Calculated properties

Cs2ScI5 in P4/mmm by HSE12s → calculated band gap 3.15 eV
Co5Ni6Al in Immm by DFT (PBEsol) → calculated band gap 0.00 eV